First-principles data

| formula | symmetry | case | method | remark | result |
|---|---|---|---|---|---|
| orthorhombic LiHS | Pmc2_1 | phosphorus substituting for sulfur (P_S) (site 1 of 2), sublattice concentration 1/8 | LAK | - | total spin moment per cell 1 Bohr magnetons; highest spin moment of any atom 0.368 Bohr magnetons |
| monoclinic Ga2Se3 | - | (010) face, slab thickness = 5.8 Å | PBE | - | ionization potential 5.5 eV |
| hexagonal CoCu | P6_3/mmc | - | PBEsol | - | second-order elastic constant C11 330.8 GPa; second-order elastic constant C12 187.6 GPa; second-order elastic constant C13 105.1 GPa; second-order elastic constant C33 330.0 GPa; second-order elastic constant C44 59.85 GPa; isotropic Poisson ratio (VRH) 0.332 |
| MgZn2O3 | I-4m2 | Fe substituting for Zn, under -2.4% of biaxial strain in the (001) plane, 1 in 18 | r²SCAN | doubtful: the moment doesn't fit the electron count, so bands are partly filled on this k-mesh | total spin moment per cell 4.198 Bohr magnetons; highest spin moment of any atom 3.305 Bohr magnetons |